According to HSE06, N adsorbed on free-standing single-layer GaSe (remark: the same atoms are lower as another defect; such sites, shapes and spins missed their lab check) has a Bader net charge on nitrogen in charge state 0 of -1.01 e, a total spin magnetisation (q = -1) of 0.0 μ_B, a minimum N–Se distance for defect charge -1 of 1.75 Å, a N height above the top atomic layer in charge state -1 of 0.55 Å and a Bader net charge on nitrogen in charge state -1 of -1.29 e.